Calculated properties

- Ga3AlBP5 (space group R3m): HSE06 mean electron mass 0.23 m_e